With r²SCAN+U, we obtain for La2MnO6Sr in Pc a magnetization M of 0.0 μ_B/atom.